DFT results

Within PBEsol, GdBi2O4I (P4/mmm) is found to have a largest spin moment on one atom of 6.777 μB.